formula	theory	remark	diffusion barrier of the W interstitial or interstitialcy along [1-50] [eV]
W diffusion along the bcc-Mo Σ13 (510)[001] symmetrical tilt grain boundary	r2SCAN	this method missed its lab check; may depend on the cell's width	4.04